DFT results

Task: estimate the r²SCAN result for GdTmCu2O4 (space group P-3m1) (remark: 4f levels left out).
Answer: energy above hull 33 meV/atom, density 7.03 g/cm³ and net moment without the 4f moments of Tm 0.00 μB per formula unit

Q: What does r²SCAN give for Sc<sub>2</sub>Pd<sub>3</sub>Au<sub>3</sub> (space group R32)?
A: The mean Bader basin volume (Sc) is 10.5 Å³, the mean Bader basin volume (Pd) is 18.5 Å³ and the mean Bader basin volume (Au) is 20.7 Å³.